Simulation summary

rhombohedral LuHfHO₃ (space group R3m) was studied in hybrid DFT (HSE06), where its calculated bandgap energy equals 5.43 eV.

Within DFT (r2SCAN), CaMnS2 (space group R-3m) is found to have a calculated bandgap energy of 1.97 eV.

Within DFT (r2SCAN), SrMnSn (space group P4/nmm) is found to have a calculated bandgap energy of 0.10 eV.

cubic intermetallic Cs₂Pt (space group Fm3̄m) was studied in DFT (PBE), where its calculated bandgap energy equals 1.41 eV.

monoclinic KLaP₂S₆ (space group P2₁) was studied in hybrid DFT (HSE06), where its calculated bandgap energy equals 3.67 eV.

orthorhombic potassium sodium vanadium oxide (KNa₂VO₄) (space group Pmn2₁) (start: r²SCAN) was studied in GW (G0W0@r2SCAN), where its calculated bandgap energy equals 6.93 eV.

orthorhombic sodium iron sulfide (Na₂FeS₂) (space group Ibam) was studied in hybrid DFT (HSE06), where its calculated bandgap energy equals 2.28 eV.

Within DD-r2SCANH, orthorhombic MgBeSi₂N₄ (space group Pmn2₁) is found to have a calculated bandgap energy of 6.94 eV.

chalcopyrite LiInTe₂ (space group I4̄2d) was studied in hybrid DFT (HSE06), where its calculated bandgap energy equals 2.29 eV. In experiments on it, the band gap is 1.46 eV (chalcopyrite).

trigonal calcium lanthanum oxide (Ca₂La₆O₉) (space group P3̄m1) was studied in DFT (r2SCAN), where its calculated bandgap energy equals 0.00 eV.

Within hybrid DFT (HSE06), KNaBa2F6 (space group Fm-3m) is found to have a calculated bandgap energy of 7.54 eV.

Within DFT (r2SCAN), HfNF (space group P4/nmm) is found to have a calculated bandgap energy of 2.26 eV.

monoclinic lead platinum iodide (Pb₂PtI₆) (space group P2₁/c) was studied in hybrid DFT (HSE06), where its calculated bandgap energy equals 2.59 eV.

Within hybrid DFT (HSE06), triclinic cesium lead iodide (CsPbI₃) (space group P1̄) is found to have a calculated bandgap energy of 3.57 eV.

Within hybrid DFT (HSE06), monoclinic Hg₃Te₂Se (space group C2) is found to have a calculated bandgap energy of 1.05 eV.

Within r2SCAN+rVV10, monoclinic Pd₂IBrCl₂ (space group Pc) is found to have a calculated bandgap energy of 0.46 eV.

orthorhombic yttrium iridium germanide (Y₄IrGe₃) (space group Pmm2) was studied in DFT (r2SCAN), where its calculated bandgap energy equals 0.00 eV.

beta-MgSO₄ was studied in evGW0, where its calculated bandgap energy equals 10.12 eV.

Within hybrid DFT (HSE06), antifluorite K₂Te is found to have a calculated bandgap energy of 2.93 eV.

Within HSEsol, hexagonal strontium hydride (SrH₂) (space group P6/mmm) is found to have a calculated bandgap energy of 0.00 eV.

Within hybrid DFT (HSE06), monoclinic YZrO₂N (space group C2/c) is found to have a calculated bandgap energy of 3.53 eV.

monoclinic NaLi₂BeAlS₄ (space group P2₁) was studied in DD-r2SCANH, where its calculated bandgap energy equals 6.16 eV.

Within DFT (r2SCAN), trigonal Ti₂VB₄C (space group P3m1) is found to have a calculated bandgap energy of 0.00 eV.

KIOF4 (space group P4/n) was studied in hybrid DFT (HSE06), where its calculated bandgap energy equals 6.97 eV.

hexagonal intermetallic NpGa₂ (space group P6/mmm) was studied in DFT (r2SCAN), where its calculated bandgap energy equals 0.00 eV.

rhombohedral indium chloride (InCl₃) (space group R3̄c) (nonmagnetic calculation) was studied in DFT (r2SCAN), where its calculated bandgap energy equals 2.62 eV.

Within hybrid DFT (HSE06), triclinic lithium mercury sulfide (Li₂Hg₃S₄) (space group P1̄) is found to have a calculated bandgap energy of 2.71 eV.

LiHgVO4 (space group Cmcm) was studied in DFT (r2SCAN), where its calculated bandgap energy equals 2.14 eV.

CsCl-type TmAu was studied in DFT (PBE) (remark: 4f levels left out), where its calculated bandgap energy equals 0.00 eV.

tetragonal intermetallic CuBe₃ (space group P4̄m2) was studied in DFT (PBE), where its calculated bandgap energy equals 0.00 eV.

cubic intermetallic NaPd₃ (space group Pm3̄m) was studied in DFT (PBE), where its calculated bandgap energy equals 0.00 eV.

Within DFT (r2SCAN), hexagonal lithium copper sulfide (LiCuS) (space group P6₃mc) is found to have a calculated bandgap energy of 1.38 eV. As measured, LiCuS (phase not stated) has an optical gap of 2.5 eV (forbidden direct transition assumed, sputtered film, optical transmission and reflection).